DFT results

1. tetragonal Au1 Mn2 Zn1 [No. 123], -1% [110] uniaxial strain: PBEsol mean transverse strain 0.310 %
2. trigonal Ni1 Sn2 Zn1 [No. 164], -0.5% isotropic strain within the (11-20) plane: PET-OMat-S (machine-learned potential) volume 20 Å³/atom